DFT results

tantalum disilicide, thin (0001)-oriented layer, about 9 Å thick, with Hf for the outermost Ta | PBEsol | calculated band gap: 0.00 eV